Calculated properties

1. Bi₂Mn₂Ba [No. 139]: r²SCAN+rVV10 and HSE06 electronic contribution to the dielectric constant 13.1, ionic dielectric constant 9.69, RI 3.61, birefringence 0.207, optical reflectivity at photon energies below E_g 0.321, clamped-ion polarisability 28.0 Å³ per formula unit
2. In₂Ba₃O₅Te [No. 123]: DFT-HSE06 electronic contribution to the dielectric constant 4.85, RI 2.20, birefringence 0.006, optical reflectivity at photon energies below E_g 0.141, clamped-ion polarisability 29.2 Å³ per formula unit